- Cd2HgTe3 (P3m1): PET-OMat-S+D3(BJ) (machine-learned potential) Voigt–Reuss–Hill shear modulus 10.63 GPa, E_VRH 29.22 GPa, c11 57.61 GPa, c12 31.31 GPa, c13 27.47 GPa, c33 60.68 GPa